Computed values

single W atom on freestanding pristine monolayer 1H-NbS2, at the relaxed adatom position / rev-vdW-DF2 / Hirshfeld moment of W: 0.00 μB / net spin moment: 0 μB
one W atom on substrate-free graphene with a hexagonal six-atom vacancy whose 6 undercoordinated edge atoms are exchanged for N, at the relaxed adatom position / r2SCAN+rVV10 (remark: the spin state depends on the k-mesh) / Hirshfeld moment of W: 3.34 μB / net spin moment: 2.2 μB